formula, symmetry, system, experimental value, method, remark, result
RuNiAl₂, #123, "(001) biaxial strain, ε∥ = +3%, ε⊥ = 0", -, PBE, -, average DOS within approximately ±0.2 eV of the Fermi level 0.358 states/eV per atom; average Fermi velocity 5.198 10⁵ m/s; energy relative to the unstrained structure 26.54 meV per atom; average in-plane stress (σxx + σyy)/2 (tensile > 0) 10.63 GPa
BaTaO₃, #221, -1% (001) biaxial strain, -, PBE, -, average DOS within approximately ±0.2 eV of the Fermi level 0.228 states/eV per atom
B2 WMo, #221, -, -, r2SCAN, -, V/N 15.8 Å^3/atom
InLi₇O₄, #47, -, -, PBEsol, -, ΔEf -1.44 eV atom⁻¹
WMoTe₄, #12, uniaxial [001] strain of +1.6%, -, PBE, -, calculated VBM–CBM gap 0.88 eV
bismuthyl fluoride, #70, -, BiOF (P4/nmm): band gap = 3.6 eV (approximate value), r2SCAN, -, calculated smallest direct gap 3.661 eV
Ga₂AlSbAs₂, #44, -, -, PBE, -, ΔEf -0.29 eV atom⁻¹
PtCo₂Ni, #123, -, -, EAM (force field), -, V/N 11.7 Å^3/atom
cesium thallium trichloride, #225, "uniaxial strain ∥ [110]: +2%, transverse dimensions constant", -, PBEsol, -, "harmonic average of the effective mass of holes over crystal directions 0.556 m0; energy relative to the unstrained structure 0.846 meV per atom; uniaxial stress (+ tensile, − compressive) 0.499 GPa"
Co₃Pt₂Ni₃, #6, uniaxial [010] strain of +4.5%, -, PBEsol, -, d_max from Co to its first coordination shell 2.697 Å; mean transverse strain ε_trans -1.336 %
TaNbMoP3, Amm2, -1% uniaxial strain along [100], -, PBEsol, -, calculated VBM–CBM gap 0.00 eV
Hf₂ZrS₆, #164, uniaxial [11̄00] strain of -0.75%, -, LDA, -, calculated smallest direct gap 1.316 eV
GaAlO₃, #161, uniaxial [0001] strain of -2%, -, PBE, doubtful, "uniaxial stress (+ tensile, − compressive) -6.512 GPa"
defect chalcopyrite zinc selenogallate, -, -, -, PBE+U, -, harmonic average of the effective mass of holes over crystal directions 0.322 m0
SbBP₂, #156, using the AlBP₂ cell parameters, -, PBEsol, -, lowest zone-centre optic mode frequency (negative when imaginary) -121.0 cm-1
Sn₂HfS₆, #164, "(0001) biaxial strain, ε∥ = -3%, ε⊥ = 0", -, HSE06@PBE, -, calculated VBM–CBM gap 1.75 eV